* fluorinated (001) surface of monoclinic ZrO2 with 7.5 bridging F per nm², recoil ejection of ZrF2 from the surface, kick along the outward normal to the group ZrF2 as a whole with ligands that it shared with its neighbours, which has 4 Zr-O and 2 F-Zr bonds to the surface and whose Zr lies 1.14 Å below the highest atom, 1.07 nm² cell at 0 K: r2SCAN mean length of its Zr-O bonds to the surface (before the kick) 2.07 Å, mean length of its F-Zr bonds to the surface (before the kick) 2.15 Å, mean Zr-F bond length within the group (before the kick) 2.12 Å, total Bader charge of the group (before the kick) 1.14 e, Bader charge of the kicked Zr (before the kick) 2.66 e, mean Bader charge of the O bonded to it (before the kick) -1.29 e